Simulation summary

Calculations on Ce4CNCl2 (space group P2/m, No. 10) with DFT-r2SCAN yield a net spin moment of 0.00 μB per atom.
Calculations on Ti2O3 (space group Cc) with r²SCAN+U yield a net spin moment of 0.00 μB per atom.
With DFT-r2SCAN, we obtain for Ta3MoMn8 (space group P3m1, No. 156) a net spin moment of 0.00 μB per atom.
With DFT-r2SCAN, we obtain for YCoZn (space group C2/m, No. 12) a net spin moment of 0.30 μB per atom.
Calculations on Li2CdPuCl8 (space group P2/m, No. 10) with r²SCAN+rVV10 yield a net spin moment of 0.33 μB per atom.
Calculations on CdCl2-type manganese(II) chloride with r²SCAN+U+rVV10 yield a net spin moment of 0.00 μB per atom.
Calculations on PtAlO4 (space group I41md) with DFT-r2SCAN yield a net spin moment of 0.17 μB per atom.
With DFT-r2SCAN, we obtain for K2NaZnF6 (space group Fm-3m, No. 225) a net spin moment of 0.10 μB per atom.
With DFT-r2SCAN, we obtain for KCuScF6 (space group C2, No. 5) a net spin moment of 0.11 μB per atom.
With r²SCAN+rVV10, we obtain for MnGeAsO (space group P4/nmm) a net spin moment of 0.00 μB per atom.
With DFT-r2SCAN, we obtain for Mn2FeGeN (space group P4/mmm, No. 123) a net spin moment of 0.54 μB per atom.
Calculations on Ba6MgIn (space group I4/mmm, No. 139) with DFT-r2SCAN yield a net spin moment of 0.00 μB per atom.